Simulation summary

orthorhombic NbRhAs₂ (#62), Ni atom occupying a Rh lattice site, 1/8 substitution | DFT (r2SCAN) | substitution energy 0.37 eV